DFT results

cubic ordered Cs₀.₂₅K₀.₇₅F [Pm3̄m, no. 221] by PBEsol -> bulk modulus 30 GPa
monoclinic AgAl₃ [C2/m, no. 12], Au_{Ag}, 1/9 substitution by r2SCAN (remark: doubtful: it includes the strain energy of another functional's geometry) -> substitution energy -0.54 eV
cubic C₃GeSi₄ [P4̄3m, no. 215], N_{C}, N doping level: 8.33% by r2SCAN -> density of states within about 0.4 eV of the Fermi level 0.048 states/eV per atom
2H-WSSe [P63mc], neutral Se vacancy, 24-atom cell, from the pure elements by r²SCAN+rVV10 -> defect formation energy 3.03 eV
trigonal N₂TaV [P3, no. 143], Ta_{V}[0] (site 1 of 3), 36-atom supercell, referenced to the pure elements by LDA (remark: doubtful: it includes the strain energy of another functional's geometry) -> defect formation energy -0.64 eV
rhombohedral ordered PbTe₀.₅S₀.₅ (112̄0) [R3̄m, no. 166], 8.7 Å slab by r2SCAN -> theoretical smallest direct gap 1.430 eV
ZnGeN2 [R3m], (11-20) surface, 8.1 Å film by PBE -> surface energy 1.09 J/m²
tetragonal AgZr₂ [I4/mmm, no. 139] by r2SCAN (remark: doubtful: it includes the strain energy of another functional's geometry) -> energy of formation -0.10 eV per atom
tetragonal SiSnTe [P4/nmm, no. 129], two-dimensional (2D) nanosheet, 1L by rVV10 -> cleavage energy 0.54 J/m²
triclinic O₂Si [P1, no. 1], V_{O}[0] (site 7 of 8), cell size N_atoms = 24 by r2SCAN -> mean outward shift of the defect site's first shell of neighbours -0.210 Å, largest shift of a host atom 0.385 Å
monoclinic Ga₂O₃ (100), 11.9 Å slab by r2SCAN -> mean distance to the nearest neighbour 1.868 Å, distance between the film's outermost nuclei 10.04 Å, shortest distance between two atoms 1.832 Å
Al3In3P4As2 [Cm] by PBE -> mean electron mass 0.10 electron masses